Simulation summary

HSE06+D3(BJ)//r²SCAN+rVV10 gives a 2-atom Sb cluster on Si(100)-(2×1), with one H on each dimer atom (lowest form found, unreacted with the surface) (remark: the same calculation in r2SCAN+rVV10 missed its lab check; rests on an intact structure that is metastable against reacting with the surface) a binding energy per atom against isolated adatoms (positive if bound) of 1.20 eV, an energy to detach one atom as an isolated adatom of 2.40 eV and a binding energy per atom against free atoms (positive if bound) of 1.65 eV.